We ran r2SCAN on fcc Ir Σ7 (321)[-111] symmetrical tilt boundary containing Ag (substituting on the most compressed Ir site, one solute atom per 0.83 nm²) (remark: this method missed its lab check) and found that its solute binding energy relative to a substitutional site in bulk Ir, negative if bound is 0.18 eV.